Simulation summary

[DFT-r2SCAN] TiP2O7 in Pa-3: frequency ω of the strongest infrared-active mode = 1072 cm⁻¹, integrated intensity of the strongest infrared absorption band = 8725 km/mol, sum of infrared (IR) band intensities = 18205 km/mol, maximum polar LO phonon wavenumber = 1285 cm⁻¹
[HSE06 + spin-orbit coupling] monoclinic CuInSSe in Cc, n-type carriers: S (300 K, doping 1e+18 cm⁻³) = -226 uV/K, S (300 K, doping 1e+19 cm⁻³) = -79 uV/K, S (300 K, doping 1e+20 cm⁻³) = -23 uV/K
[HSE06 + spin-orbit coupling] rhombohedral O3SnZn in R-3c, n-type carriers: S (600 K, doping 1e+18 cm⁻³) = -395 uV/K, S (600 K, doping 1e+19 cm⁻³) = -205 uV/K, S (600 K, doping 1e+20 cm⁻³) = -66 uV/K
[r2SCAN+rVV10] rhombohedral Ba4Cl10Pb in R-3m: cv at 298 K = 0.326 J g⁻¹ K⁻¹
[DFT-r2SCAN] orthorhombic BaF4Zn in Cmc21: Ba rms displacement from equilibrium along a, ⟨u_a²⟩^(1/2), at 298 K = 0.083 angstrom, rms displacement of Ba along the b axis at 298 K = 0.145 angstrom, 298 K rms displacement ⟨u_c²⟩^(1/2) of barium atoms = 0.122 angstrom, Zn rms displacement from equilibrium along a, ⟨u_a²⟩^(1/2), at 298 K = 0.095 angstrom, rms displacement of Zn along the b axis at 298 K = 0.092 angstrom, 298 K rms displacement ⟨u_c²⟩^(1/2) of zinc atoms = 0.089 angstrom
[DFT-HSE06] tetragonal CuInTe2 in I-42d, tellurium 3d5/2 core state: binding energy relative to the valence band maximum = 569.60 eV
[PBEsol + spin-orbit coupling] CrB-type RuTh: temperature coefficient of resistance (TCR) at 300 K = 0.35 % per K, electrical resistivity at 77 K = 6.6 μΩ-cm, ρ_wire (8 nm, 300 K, best of three axes) = 39 μΩ-cm, current-weighted MFP at 300 K = 5.4 nm, τ_Drude (300 K) = 11 fs, electronic contribution to the thermal conductivity at 300 K (Wiedemann–Franz law) = 22 W m-1 K-1
[r2SCAN+rVV10] rhombohedral CoGeTe3 in R-3, calculated at 300 K: 50% thermal conductivity accumulation frequency = 36 cm⁻¹, 90% thermal conductivity accumulation frequency = 73 cm⁻¹